Computed values

lanthanum cobalt nitride (LaCoN3) in P2_1/m
functional: DFT-r2SCAN
volume per atom: 13 Å3/atom

Nb8Rh23Ir intermetallic in P4/mmm
functional: DFT-r2SCAN
K0: 277 GPa